Computed values

formula, symmetry, system, method, density of states within about 0.2 eV of the Fermi level [states/eV per atom]
Au₂Ag₆Sb, Immm, -, r²SCAN+rVV10, 0.234
CoZnSn, -, "(100)-oriented slab, with a thickness of about 10 Å, orientation given in the ordered crystal's own axes", DFT-PBEsol, 0.690